[r2SCAN] GdGa₂ (P6/mmm, no. 191): interband part of Im ε(ω) at a photon energy of 0.5 eV = 26, interband part of Im ε(ω) at a photon energy of 0.75 eV = 15, interband part of Im ε(ω) at a photon energy of 1 eV = 10, interband part of Im ε(ω) at a photon energy of 1.25 eV = 13, interband part of Im ε(ω) at a photon energy of 1.5 eV = 24, interband part of Im ε(ω) at a photon energy of 2 eV = 13
[r2SCAN] MgHf₂ZrN₄ (Imma, no. 74): interband part of Im ε(ω) at a photon energy of 3 eV = 0.73, interband part of Im ε(ω) at a photon energy of 5 eV = 3.5
[r2SCAN] Sc₄PtCu₂Al (R3̄m, no. 166): interband part of Im ε(ω) at a photon energy of 0.5 eV = 49, interband part of Im ε(ω) at a photon energy of 0.75 eV = 43, interband part of Im ε(ω) at a photon energy of 1 eV = 28, interband part of Im ε(ω) at a photon energy of 1.25 eV = 19, interband part of Im ε(ω) at a photon energy of 1.5 eV = 17, interband part of Im ε(ω) at a photon energy of 2 eV = 13
[r2SCAN] La2Zn12Al5 (R-3m): interband part of Im ε(ω) at a photon energy of 3 eV = 17, interband part of Im ε(ω) at a photon energy of 5 eV = 5.2